{"compound": "hafnium nickel germanide HfNi6Ge", "space_group": "P-6m2", "method": "r²SCAN+rVV10", "E_f [eV per atom]": -0.3}
{"compound": "I3F", "space_group": "Cmc21", "method": "r²SCAN+D4", "directional harmonic mean hole mass ⟨1/mh*⟩⁻¹ [m_e]": 1.736}
{"compound": "lithium indium oxide Li5InO4", "space_group": "P2/m", "method": "GGA-PBEsol", "lowest zone-centre optic mode frequency (negative when imaginary) [cm⁻¹]": 146.0}
{"compound": "ruthenium germanide RuGe2", "space_group": "C2/m", "method": "PET-MAD-S 1.6 (machine-learned potential)", "remark": "without LO-TO splitting", "ω_max(Γ) [cm⁻¹]": 314}
{"compound": "intermetallic V4Fe3Co3Al2", "space_group": "I4/mmm", "method": "PBEsol+SOC", "DOS within ~0.4 eV of EF [states/eV per atom]": 1.029, "largest local spin magnetic moment μ_spin [Bohr magnetons]": 1.205, "max. abs. orbital moment on a single atom [Bohr magnetons]": 0.041}
{"compound": "YRu2P2", "space_group": "I4/mmm", "system": "+2.25% shear strain between [100] and [001]", "method": "PET-OMat-S (machine-learned potential)", "remark": "without LO-TO splitting", "ω_max(Γ) [cm⁻¹]": 406}
{"compound": "ordered Sn0.125Ge0.25Si0.625", "space_group": "Pmm2", "method": "HSE", "remark": "without LO-TO splitting", "ω_max(Γ) [cm⁻¹]": 476}
{"compound": "ScZrRuFe", "space_group": "F-43m", "system": "-2.25% biaxial strain in the (001) plane", "method": "PET-OMat-S (machine-learned potential)", "volume [A^3/atom]": 16}